First-principles data

- TaMnNiAl (No. 216): DFT (PBE) density of states at the Fermi level 0.810 states/eV per atom, mean Fermi velocity 2.909 10⁵ m/s, shear modulus (Hill average) 68.60 GPa, Young's modulus (Hill average) 184.5 GPa, elastic constant C11 243.0 GPa, elastic constant C12 175.7 GPa
- BaSnS2 (R-3m): DFT (PBEsol) (remark: doubtful) hole mass (harmonic mean over directions) 0.558 m_e
- ZnGeN2 (No. 187): PET-OMAD-S (machine-learned potential) lowest optical phonon at the zone centre (negative if imaginary) -244.6 cm⁻¹
- Ba2CaTi3O9 (P-3m1): DFT (r2SCAN) density 5.414 g/cm³, mean distance to the nearest neighbour 2.133 Å, lattice constant a 5.590 Å, lattice constant c 6.826 Å, mean distance from the Ca site to its 12 nearest neighbours 2.770 Å
- K3Cl2I (No. 187): WC hole mass (harmonic mean over directions) 0.940 m_e
- MnCl3, sheet: DFT (r2SCAN) magnetic moment 0.25 μB/atom
- ZrTiGe2Si2 (No. 5), +2% biaxial strain in the (001) plane: DFT (r2SCAN) volume 16.7 Å³/atom
- Sr2CeSnO6 (P4/mmm): DFT (PBEsol) lattice constant a 5.959 Å, lattice constant c 4.249 Å, density 5.834 g/cm³, mean distance to the nearest neighbour 2.246 Å, shortest distance from Sn to its first shell of neighbours 2.026 Å, longest distance from Sn to its first shell of neighbours 2.125 Å
- CaMgNH (No. 109): DFT (PBE) bulk modulus 68 GPa
- ZrVN2 (R-3m), at 6 GPa: BLYP density of states within about 0.2 eV of the Fermi level 0.546 states/eV per atom, mean Fermi velocity 3.938 10⁵ m/s
- LaRe3Si2 (P6/mmm), +1% biaxial strain in the (0001) plane: DFT (PBE) (remark: doubtful: the k-mesh, or the interpolation on it, may be too coarse) density of states within about 0.2 eV of the Fermi level 0.779 states/eV per atom
- V2S2SeTe (No. 156): PBE+D3(BJ) density 5.450 g/cm³, mean distance to the nearest neighbour 2.438 Å, lattice constant a 3.268 Å, lattice constant c 24.55 Å, mean distance from the V site to its 6 nearest neighbours 2.470 Å
- Zr2SeTe3 (No. 156): PBE+D2 density of states within about 0.2 eV of the Fermi level 0.301 states/eV per atom
- La2WMoN6 (Pmm2): r2SCAN+rVV10 volume 13.2 Å³/atom
- MgNiO2 (No. 156), on the lattice of FeNiO2: DFT (PBE) (remark: doubtful) magnetic moment 0.50 μB/atom
- VPtTe4 (No. 10): PBE+D3(BJ) lattice constant a 5.638 Å, lattice constant b 3.838 Å, lattice constant c 6.850 Å, density 8.476 g/cm³, mean distance to the nearest neighbour 2.694 Å, β of the conventional cell 90.75 °